First-principles data

compound & system & method & remark & result \\
\hline
H-covered GaN(0001), with one Si atom in the nearest like top site that isn't bonded to the site & reaction H* + H* → H2(g) (recombinative desorption) at two neighbouring top atoms (Ga-H and Ga-H), H on three top atoms in four, 1.05 nm² cell & RPBE//r2SCAN+rVV10 & not checked against measurements; its electronic state is in doubt & reaction energy (to the separated products) 1.81 eV; desorption energy of the gaseous product 0.07 eV \\
amorphous Si3N4 with 4.3 × 10¹⁴ F/cm² and 4.3 × 10¹⁴ NH/cm² & reaction N-H* + HfCl4 → N-HfCl3* + HCl, 1.16 nm² cell & r2SCAN+rVV10 & not checked against measurements; its edge-sharing tetrahedra may be unusually reactive; one patch of a glass that a learned potential made; the slab has a lower form & reaction energy (from the separated reactants to the adsorbed products) 0.03 eV; reaction energy (from the separated reactants to the separated products) 0.36 eV; desorption energy of the gaseous product 0.33 eV \\
NiSi(010) surface step HCO(ad) → CO(ad) + H(ad) (Ni/Si-terminated, cell edges b < a < c) & - & RPBE//rev-vdW-DF2 & not checked against measurements & reaction energy (each species adsorbed separately) 0.10 eV \\
reaction Mo(PhEt)2* + O* → Mo(PhEt)* + cyclo[C(CH2CH3)(O)CHCHCHCHCH]* on Mo(321) & PhEt: ethylbenzene & r2SCAN+rVV10//rev-vdW-DF2 & this method puts whole depositions too far uphill & reaction energy (each species adsorbed separately) 1.05 eV \\
dissociation of adsorbed CH2CHCHCCCH2 into adsorbed CH2CCCHCHCH and H on the Al/Ir-terminated IrAl(110) surface & - & optB88-vdW//rev-vdW-DF2 & not checked against measurements & reaction energy (each species adsorbed separately) -0.05 eV \\
silicon-rich amorphous SiN:H containing 13 at.% hydrogen (modeled as Si52N56H16) & reaction Si-H + HF → Si-F + H2 of one molecule with one Si-H bond, at one 1.49 Å bond picked for a low product, with the attacked Si bonded to 1 H and 3 N, and the leaving H to 1 Si & r2SCAN on r2SCAN+rVV10 geometries & the same calculation in r2SCAN+rVV10 missed its lab check on reaction energies; the glass is a bond-switching model & reaction energy (from the free gas and the empty glass, with the by-product removed to the gas, negative if favourable) -1.57 eV \\
clean W(110) surface & reaction [S]* + HfCp(NMe2)3 → NMe2* + [S]Hf(C5H5)(NMe2)2* (HfCp(NMe2)3 = (cyclopentadienyl)tris(dimethylamido)hafnium) at a full inhibitor layer of benzenethiol (bound by PhSH → C6H5* + S* + ½ H2; 2.0 per nm²), 1.48 nm² cell & rev-vdW-DF2//r2SCAN+rVV10 & not checked against measurements & reaction energy (from the separated reactants to the adsorbed products) -0.08 eV; reaction energy (from the separated reactants to the separated products) 3.14 eV \\
CH3CH* dissociation to CH3* + CH* on RuAl(100)-Al & - & rev-vdW-DF2 & not checked against measurements & reaction energy (each species adsorbed separately) 0.14 eV \\
loss of one H atom from adsorbed CHNH to the surface, forming HCN* and H*, on Si-terminated MoSi2(112) in the tetragonal phase & - & optB88-vdW//rev-vdW-DF2 & not checked against measurements; the surface itself rearranges & reaction energy (each species adsorbed separately) -0.49 eV \\
*CH3NHCH2CH2N(CH3)CH3 → *CH3N(CH3)CH2CH2NCH3 + *H on CoSi2(111) (Si-terminated) & - & RPBE//rev-vdW-DF2 & not checked against measurements & reaction energy (each species adsorbed separately) -0.05 eV \\
the reaction SiH2(CH3)2* → SiH(CH3)2* + H* on Cu(111) & - & rev-vdW-DF2 & not checked against measurements & reaction energy (each species adsorbed separately) -0.34 eV \\
SiHN(CH3)2* dissociation to N(CH3)2* + SiH* on NiSi2(111)-Si & - & optB88-vdW//rev-vdW-DF2 & not checked against measurements & reaction energy (each species adsorbed separately) -0.01 eV \\
reaction NbI* + H* → Nb* + HI* on Si-terminated NbSi2(10-12) & - & rev-vdW-DF2 & this method puts whole depositions too far uphill; the surface itself rearranges & reaction energy (each species adsorbed separately) 2.39 eV \\
*CH3C(CH)CH3 → *CH3C(C)CH3 + *H on TaSi2(10-12) (Si-terminated) & - & RPBE//rev-vdW-DF2 & not checked against measurements & reaction energy (each species adsorbed separately) 0.15 eV \\
OH-terminated amorphous SiO2 (4.1 groups/nm²) bearing O-Ru(PhEt)(Et-chd·H)* formed from Ru(PhEt)(Et-chd) and O-H* & reaction Ru(PhEt)(Et-chd·H)* + H2 → RuH(PhEt)* + Et-chd·H2, 1.45 nm² cell & rev-vdW-DF2//r2SCAN+rVV10 & not checked against measurements; one patch of a glass that a learned potential made; the precursor's own reaction is doubtful; the slab has a lower form & reaction energy (from the separated reactants to the adsorbed products) -0.25 eV; reaction energy (from the separated reactants to the separated products) 0.44 eV; desorption energy of the gaseous product 0.69 eV \\
splitting of surface-bound BO into adsorbed boron and oxygen atoms on Al/Sc-terminated Al3Sc(111) & - & optB88-vdW//rev-vdW-DF2 & not checked against measurements; the surface itself rearranges; an adsorbed atom has sunk below the surface & reaction energy (each species adsorbed separately) -0.91 eV \\
clean Ru(0001) surface & reaction Ru(tmm)(CO)3 → C7H5O3Ru* + H* (by C-H scission; Ru(tmm)(CO)3 = tricarbonyl(trimethylenemethane)ruthenium) at a full inhibitor layer of ethanol (bound by EtOH → C2H5O* + ½ H2; 5.7 per nm²), 1.57 nm² cell & rev-vdW-DF2//r2SCAN+rVV10 & not checked against measurements; the inhibitors move aside, over an unknown barrier & reaction energy (from the separated reactants to the adsorbed products) 0.45 eV \\
otherwise H-saturated Si(110) & reaction GeH3C4H9(g) → GeH2C4H9* + H* (dissociative adsorption) at two bonded surface atoms (bare Si and bare Si), 1.25 nm² cell & HSE06-D3(BJ)//r2SCAN+rVV10 with a CCSD(T) cluster correction & not checked against measurements; other bonds change too; the product isn't quite the equation's & reaction energy (from the separated reactants to the product) -1.25 eV \\
hydroxylated monoclinic ZrO2(-111), with 4.5 bridging OH per nm² & reaction HfCp(OMe)3 → Hf(C5H5)(OMe)2* + OMe* (with one of the surface's OH pulled off it and onto the Hf; HfCp(OMe)3 = (cyclopentadienyl)trimethoxohafnium), 1.33 nm² cell & rev-vdW-DF2//r2SCAN+rVV10 & not checked against measurements; the product is barely a minimum & reaction energy (from the separated reactants to the adsorbed products) -1.87 eV \\
amorphous Hf2Si2O5N2 network & reaction Hf-N + HF → Hf-F + H-N of one molecule with one Hf-N bond, at one 2.33 Å bond picked for a low transition state, with the attacked Hf bonded to 3 N and 2 O, and the leaving N to 2 Si and 2 Hf at angles of 85°, 87° and 141° to the bond & rev-vdW-DF2 on r2SCAN+rVV10 geometries & the same calculation in r2SCAN+rVV10 missed its lab check on reaction energies; a learned potential made the glass; other bonds change too; the search is unsure in glasses with a metal; the molecule falls apart with no barrier; the attacked bond doesn't fully break & reaction energy (from the free gas and the empty glass, negative if favourable) -1.33 eV \\
reaction Mo((CH3)3CN)2(N(CH3)2)2(NH2)* → Mo((CH3)3CN)2(N(CH3)2)(NH2)* + N(CH3)2* on Mo/N-terminated β-Mo2N(001) & - & rev-vdW-DF2 & this method puts whole depositions too far uphill & reaction energy (each species adsorbed separately) -1.88 eV \\
CHNH(ads) → CH(ads) + NH(ads) on mixed-terminated (Hf/N) HfN(100) & - & rev-vdW-DF2 & not checked against measurements; the program warned about an electronic state & reaction energy (each species adsorbed separately) 1.04 eV \\
the reaction SiH3SiH2* → SiH3* + SiH2* on Si-terminated C49-TiSi2(021) (axes a < c < b) & - & RPBE//rev-vdW-DF2 & not checked against measurements & reaction energy (each species adsorbed separately) -0.43 eV \\
surface step AlI3* + CuI* → AlI4* + Cu* on the aluminum-terminated (001) face of θ-CuAl2 & - & optB88-vdW//rev-vdW-DF2 & this method puts whole depositions too far uphill; an adsorbate has partly split; the surface itself rearranges & reaction energy (each species adsorbed separately) 0.22 eV \\